Q: What does r²SCAN give for a (11-20)-oriented slab of V2IrC (about 7 Å thick, orientation given in the ordered crystal's axes, with ruthenium in place of the outermost iridium)?
A: The work function is 4.00 eV.

Q: What does GGA-PBEsol give for orthorhombic U4Co3PtSn2 (Amm2, #38)?
A: The density of states within about 0.4 eV of the Fermi level is 2.123 states/eV per atom, the spin polarisation near the Fermi level is 48.69 % and the largest spin moment on one atom is 1.140 μB.

Task: estimate the MEAM (force field) result for CoNi2 (C2/c).
Answer: volume 11.0 Å³ per atom

Task: estimate the r2SCAN+D4 result for Al_In^0 in trigonal InGaAl4P6 (P3m1, #156) (48-atom supercell, elemental reference states).
Answer: formation energy -0.99 eV

Task: estimate the GGA-PBEsol result for Cu_Ni in tetragonal SrVNiAs2 (I-4m2, #119) (1 out of 5).
Answer: substitution energy 0.50 eV

Q: What does r2SCAN+rVV10 give for the (11-20) surface of Ni3GeSi (P-6m2) (11.4 Å film)?
A: The density of states within about 0.2 eV of the Fermi level is 0.509 states/eV per atom.

Q: What does OFR2 give for Au_Ge in hexagonal Y5Ge3 (P63/mcm, #193) (1 out of 12) (remark: doubtful: it includes the strain energy of another functional's geometry)?
A: The substitution energy is 0.97 eV.

Task: estimate the r²SCAN result for a (100) slab of monoclinic CaMgAuAl (C2/m, #12) (film thickness 10.3 Å).
Answer: surface energy 0.73 J/m²

Q: What does HSE give for Sc_Mg^0 (site 1 of 2) in tetragonal Mg3ScPt12 (P4/mmm, #123) (supercell size: 32 atoms)?
A: The density of states within about 0.4 eV of the Fermi level is 0.599 states/eV per atom.

Task: estimate the HSE result for a (110) slab of tetragonal Ir3Ni (P4/mmm, #123) (film thickness 5.7 Å).
Answer: density of states within about 0.2 eV of the Fermi level 0.800 states/eV per atom

Task: estimate the r2SCAN+SOC result for Nb3Au (Pm-3n).
Answer: density of states within about 0.4 eV of the Fermi level 1.139 states/eV per atom

Task: estimate the AM05 result for Ti_V (site 3 of 3) in monoclinic Ba2V3O9 (P21, #4) (1 out of 6).
Answer: net spin moment of the cell 1 μB and largest spin moment on one atom 0.922 μB

Task: estimate the HSE result for the (110) surface of MgYPd2 (P4/mmm) (9.5 Å film) (remark: doubtful: it includes the strain energy of another functional's geometry).
Answer: surface energy 0.97 J/m²

Task: estimate the r²SCAN result for a (100) slab of tetragonal MoCoNi2 (I4/mmm, #139) (film thickness 7.0 Å).
Answer: mean distance to the nearest neighbour 2.391 Å, distance between the film's outermost nuclei 5.125 Å and shortest distance between two atoms 2.326 Å

Task: estimate the rVV10 result for a 2D slab of trigonal ruthenium(III) iodide (P-31m, #162) (1 layer thick).
Answer: net magnetic moment 0.25 μB per atom

Task: estimate the r2SCAN+D3(BJ) result for As_Se (site 4 of 4) in monoclinic NbMoS2Se2 (Pm, #6) (1 out of 8).
Answer: substitution energy 1.76 eV